We ran PBEsol on Cs2RbNbOF5 (space group I4mm) and found that its minimum optical phonon frequency ω_min at the Γ point (imaginary modes negative) is -46.57 1/cm.
When triclinic Br4Ra (space group P-1, triclinic) is calculated with HSE06 (remark: doubtful: it includes the strain energy of another functional's geometry), the formation enthalpy is -1.46 eV per atom.
We ran r2SCAN on the (010) face of orthorhombic TaTiW2 (space group Imm2, orthorhombic) (slab thickness = 9.0 Å) and found that its mean nearest-neighbour (NN) spacing is 2.677 Å, its vertical distance between the film's topmost and bottommost nuclei is 6.707 Å and its separation of the closest pair of atoms is 2.606 Å.
We ran MACE-MPA-0 (machine-learned potential) on MnFeB3 (space group Cmcm) and found that its polycrystalline shear modulus in the Voigt-Reuss-Hill approximation is 168.6 GPa, its VRH-averaged elastic modulus E is 405.3 GPa, its Poisson's ratio ν_H in the Hill approximation is 0.202, its longitudinal wave velocity of the polycrystalline aggregate is 8.361 km s⁻¹, its v_t (polycrystal) is 5.109 km s⁻¹ and its Debye temperature from elastic wave velocities is 863.3 K.
When the (001) face of monoclinic Pd8Ti2V (space group C2/m, monoclinic) (slab thickness = 11.9 Å) is calculated with r2SCAN, the density of states within about 0.2 eV of the Fermi energy is 0.689 states/eV per atom.
We ran LDA on triclinic Pt5SSe7Te2 (space group P-1, triclinic) (two solute atoms far from each other) (remark: doubtful: it includes the strain energy of another functional's geometry) and found that its energy of the pair relative to the two isolated defects is -0.009 eV.
When Ta_{W} (site 5 of 5) in monoclinic CuIr5MoW5 (space group Pm, monoclinic) (1 of 10 replaced) is calculated with HISS, the density of states within about 0.4 eV of the Fermi energy is 0.430 states/eV per atom.
When the (11-20) face of trigonal I6MnSbTl (space group P312, trigonal) (slab thickness = 15.0 Å) is calculated with r2SCAN, the ionization energy is 6.21 eV.
When Ir substituting for Rh (next to 8 Rh and 4 V) in VRh6Ga (space group P4/mmm) (1 in 24) is calculated with AM05 (remark: doubtful: it includes the strain energy of another functional's geometry), the substitutional energy is -0.17 eV.
We ran HSE06 on In substituting for Tl (site 1 of 2) in FrTl3I4 (space group Cmmm) (1 in 12) and found that its substitutional energy is 0.48 eV.
When a neutral F vacancy in BaMnZnF6 (space group P312) (27-atom cell) is calculated with HSE06, the calculated largest eigenvalue gap in the neighborhood of the Fermi level is 1.870 eV, the calculated HOMO-LUMO energy gap ΔE_HL is 1.870 eV, the M_tot per cell is 14 μ_B and the largest single-site spin moment (m_max) is 4.644 μ_B.
We ran r2SCAN on neutral La_{i} in tetragonal BaBiLa (space group I4/mmm, tetragonal) (30-atom simulation cell, with respect to the elemental phases) and found that its defect formation enthalpy ΔH_f is 1.98 eV.